Computed values

B3LYP-D4/C-PCM with no outer waters gives the aqueous [Bi(CH3N5)(OH)2(H2O)3]⁺ ion (distorted octahedral, singlet, ligand bound by 1 ring N, protonated at ring N; ligand, in any protonation state: 5-aminotetrazolate) a O-H bond length of the most positive H of 0.972 Å, a zero-point energy of 422.2 kJ/mol and a coordination number of Bi of 6.

HSE06 (partly with r²SCAN force constants) + T-matrix and Boltzmann transport gives a Ni interstitial defect (Ni_i) in m-ZrO2 (defect charge +2, conc. 1E20 cm-3, w/o free-carrier scattering, directional avg.) (remark: the same calculation in r2SCAN missed its lab check on dopants that give free carriers; the defect's scattering is probably a little low; the host's anharmonic force constants fit less well than usual) a lattice thermal conductivity at 300 K (with only the defect's force-constant change, as if it had no mass) of 9.53 W/(m K).

HSE06 on r²SCAN geometries gives a Zn atom (bonded to 4 O; 3.74 Å from the defect) at interstitial H (charge -1; as H on metal; nearest metals Ga at 1.6 Å, Ga at 2.5 Å, Ga at 2.9 Å, Ga at 3.0 Å and Ga at 3.2 Å) in amorphous Ga-Zn oxide (Ga:Zn = 2:1) (remark: such values missed their lab check; a learned potential made the glass; usually not the lowest form at this charge) a quadrupole coupling C_Q of ⁶⁷Zn of 28.8 MHz.

HISS gives a C substitutional on O paired with a Sn substitutional on Hf (C_O–Sn_Hf) in baddeleyite-type HfO2 (at the O site with 3 Hf neighbors (average distance 2.08 Å), spin moment 2 μB in the 0 charge state and 1 μB in the -1 charge state, with the -1 charge state in a metastable structure) (remark: one charge is never the lowest (negative U); the spin is unsure; this method missed its lab check) a transition level above valence band (0/-1) of 3.84 eV and a transition level below conduction band (0/-1) of 2.73 eV.

LAK on r²SCAN geometries predicts that an O atom (bonded to 2 In and 1 Ga; 2.79 Å from the defect) at an O vacancy holding two H (charge +2; as one H on metal and a hydroxyl; the missing O was bonded to 1 In, 1 Ga and 1 Zn; nearest metals Zn at 1.9 Å, Ga at 1.9 Å, In at 2.3 Å, Ga at 3.3 Å and In at 3.7 Å) in amorphous In-Ga-Zn oxide (In:Ga:Zn = 3:2:1) (remark: such values missed their lab check; a learned potential made the glass) has a quadrupole coupling C_Q of ¹⁷O of 4.66 MHz.

r²SCAN on HSE06 geometries predicts that a S substitutional on N paired with an Al monovacancy (S_N–V_Al) in wurtzite AlN in P63mc (spin-1/2 center with charge -1 and roughly C1 symmetry) has a net spin on all the Al atoms of 0.01 electrons, a net spin on all the N atoms of 0.94 electrons and a net spin on all the S atoms of 0.04 electrons.

HSE06-D3(BJ)//r²SCAN+rVV10 gives the etch step (*NH)(*O)2SiF + HCl(g) → (*NH)(*O)SiClF + *OH (HCl breaking the Si-O back bond; NH in place of one of the site's O neighbours) on α-cristobalite SiO2(101) with 4.9 single silanols per nm² (1.63 nm² cell) (remark: r2SCAN+rVV10 missed its lab check on barriers) an activation barrier (from the adsorbed state) of 1.53 eV, a transition-state energy (relative to the separated reactants) of 1.17 eV and a reverse barrier of 0.40 eV.

rev-vdW-DF2 predicts that a vacancy of Pt beside an adatom of H in free-standing monolayer 1T-PtSe2 has a most stable charge with Fermi level in mid gap of 0.00 e.

r²SCAN+rVV10//rev-vdW-DF2 gives the CH3CCHC/Rh(100) adsorption system (remark: the same calculation in rev-vdW-DF2 missed its lab check) a formation energy (against CH4(g) and H2(g)) of 3.59 eV.

RPBE//rev-vdW-DF2 gives the reaction Ni(acac)2* → Ni(CH3C(O)CC(CH3)O)(acac)* + H* on Al/Ni-terminated NiAl(110) precovered with 4.9 C2H5 per nm² (1.64 nm² cell, acac: acetylacetonate) (remark: it binds differently on the clean surface) an energy of the transition state less that on the clean surface, both relative to the gas of 2.35 eV.

TASK predicts that interstitial oxygen near the interface between amorphous Al2O3 and the underlying amorphous InGaZn4O7 (6.4 Å inside a-InGaZn4O7 from interface 2, In coordination number 3 (q = 0) and 3 (q = -2)) (remark: one site in one model; a metastable level in HSE06; the defect moves or rebonds away from this site; its depth differs with its charge; the same calculation in HSE06 missed its lab check) has a transition level above valence band of amorphous InGaZn4O7 (0/-1) of 1.13 eV.

r²SCAN predicts that Ir on Ga's site in beta-Ga2O3 in C2/m (in its lowest form at each charge) (remark: the supercell may bias an open shell's anisotropy; not checked against measurements) has a lowest principal value of the elastic dipole (positive if it expands the crystal) (charge +1, Fermi level at the valence band top) of 1.5 eV, a middle principal value of the elastic dipole (positive if it expands the crystal) (charge +1, Fermi level at the valence band top) of 3.8 eV and a highest principal value of the elastic dipole (positive if it expands the crystal) (charge +1, Fermi level at the valence band top) of 5.3 eV.

LAK on r²SCAN geometries predicts that an O atom (bonded to 2 Ga and 1 Zn; 3.46 Å from the defect) at interstitial H (charge +1; as a hydroxyl; nearest metals Ga at 2.4 Å, Ga at 2.4 Å, Ga at 2.8 Å, Zn at 3.0 Å and Ga at 3.1 Å) in amorphous In-Ga-Zn oxide (In:Ga:Zn = 1:4:1) (remark: such values missed their lab check; a learned potential made the glass; the sign means little, as η is near 1) has a quadrupole coupling C_Q of ¹⁷O of 3.93 MHz.

HSE06 gives a Li substitutional on Ga paired with a Zn substitutional on Ga (Li_Ga–Zn_Ga) in wurtzite GaN in P63mc (charge -1, spin 1, about Cs symmetry, nucleus: Li with 4 N at 1.94 to 2.28 Å, part of the defect, 2.28 Å from the atom with the most spin) a principal ⁷Li hyperfine value (smallest in size) of -0.98 MHz, a principal ⁷Li hyperfine value (middle in size) of 1.72 MHz and a principal ⁷Li hyperfine value (largest in size) of -4.72 MHz.

ωB97M-V//r²SCAN+rVV10 gives the reaction ZrBr* + F* + SiBr4(g) → ZrBr2* + SiFBr3(g) at the added Zr atom (originally bonded to 6 F) on β-ZrF4(100) with one added ZrF4 unit (1.54 nm² cell) (remark: not checked against measurements) a reaction energy of the ligand's uptake of -0.30 eV.

LDA on r²SCAN+rVV10 geometries predicts that a substrate-free HfO2 film with a thickness of 6 cation layers, cut parallel to the (100) plane of the polar Pca21 crystal (2 Dy_Hf (2nd cation layer) + 1 V_O per 1×2 cell, cell area 51 Å², clean slab, polar axis ∥ [001]) (remark: not checked against measurements) has a solution energy (taking up bixbyite Dy2O3 and giving off monoclinic HfO2) of 0.205 eV per Dy and a change on doping in the vacuum-level step (face near the dopants minus far face) of -0.07 eV.